First-principles data

monoclinic ZrO$_2$ (P2$_1$/c), Ir-for-Zr substitution
functional: r2SCAN
Bader charge on Ir for defect charge state q = +3: 2.35 e
Bader charge on Ir for defect charge state q = +2: 2.29 e
Bader charge on Ir for defect charge state q = 0: 1.82 e
Bader charge on Ir for defect charge state q = -1: 1.47 e
Bader charge on Ir for defect charge state q = -3: 0.63 e

Ir(111) with an adatom, added Ir atom (originally bonded to 3 Ir) carrying 3 acac, 1.59 nm² cell
functional: r²SCAN+rVV10
remark: a state may be metastable
q$_{Bader}$(Ir): 1.02 e
overall QTAIM (Bader) charge of the ligands: -2.05 e
Δz of the Ir atom (positive outward): 0.53 angstrom
shortest bond distance from the Ir atom to the surface: 2.56 angstrom
number of surface atoms still bonded to the Ir atom: 1

zinc-blende AlAs (F-43m), Ir on Al's site
functional: r2SCAN
Bader charge on Ir for defect charge state q = +2: -0.17 e

baddeleyite-type HfO$_2$, Ir-for-Hf substitution
functional: r2SCAN
remark: this charge state isn't settled
Bader charge on Ir for defect charge state q = +2: 2.27 e
Bader charge on Ir for defect charge state q = +1: 2.01 e

rutile SnO$_2$ (P4$_2$/mnm), Ir-for-Sn substitution
functional: r2SCAN
Bader charge on Ir for defect charge state q = +3: 2.38 e
Bader charge on Ir for defect charge state q = +2: 2.26 e
Bader charge on Ir for defect charge state q = +1: 2.12 e
Bader charge on Ir for defect charge state q = 0: 1.87 e

AlN, Ir-for-Al substitution
functional: r2SCAN
Bader charge on Ir for defect charge state q = +2: 1.31 e
Bader charge on Ir for defect charge state q = +1: 1.08 e
Bader charge on Ir for defect charge state q = 0: 0.80 e
Bader charge on Ir for defect charge state q = -1: 0.47 e
Bader charge on Ir for defect charge state q = -2: -0.03 e
Bader charge on Ir for defect charge state q = -3: -0.60 e

CuAu-I GaAlAs$_2$, Ir-for-Al substitution, atomically ordered alloy
functional: r2SCAN
remark: this charge state isn't settled
Bader charge on Ir for defect charge state q = 0: -0.26 e
Bader charge on Ir for defect charge state q = -1: -0.25 e

Ge, substitutional Ir atom
functional: r2SCAN
Bader charge on Ir for defect charge state q = +1: -0.67 e
Bader charge on Ir for defect charge state q = 0: -0.75 e
Bader charge on Ir for defect charge state q = -1: -0.81 e

GaAs, Ir-for-Ga substitution
functional: r2SCAN
Bader charge on Ir for defect charge state q = +2: -0.20 e
Bader charge on Ir for defect charge state q = +1: -0.23 e
Bader charge on Ir for defect charge state q = 0: -0.29 e
Bader charge on Ir for defect charge state q = -1: -0.36 e